Computed values

[r²SCAN+rVV10] CuIn3Sb2Te2 [Cm]: atomic volume = 32.2 Å^3/atom
[OFR2] ordered TiGe₀.₁₂₅Si₀.₈₇₅ [No. 2]: atomic volume = 14.7 Å^3/atom